DFT results

Compound, Functional, Fractional coverage of CO [ML]
Pt₃Ge/Ru(0001) under −2% strain at 150 °C, RPBE energies in a Boltzmann average over cells with 0 to 3 CO, 0.00
"Rh3Ge/Rh(111) at −2% strain, 285 °C", RPBE energies in a Boltzmann average over cells with 0 to 3 CO, 0.45
"Pd3Au/Pd(111) at −2% strain, 20 °C", RPBE energies in a Boltzmann average over cells with 0 to 3 CO, 0.50
iridium (111) facet at a temperature of 300 °C and a strain of −2%, RPBE energies in a Boltzmann average over cells with 0 to 3 CO, 0.25